First-principles data

Formula & Symmetry & Case & Theory & Result \\
\hline
trigonal SnPt$_2$S$_4$Se$_2$ & #156 & (0001) in-plane biaxial strain of +1.5% & r²SCAN+D3(BJ) & energy relative to the unstrained cell 5.392 meV/atom; mean in-plane stress, positive in tension 2.722 GPa \\
trigonal Au$_4$Ga$_3$Bi$_3$ & #156 & (0001) in-plane biaxial strain of -0.5% & DFT-r2SCAN & volume 23.4 Å³ per atom \\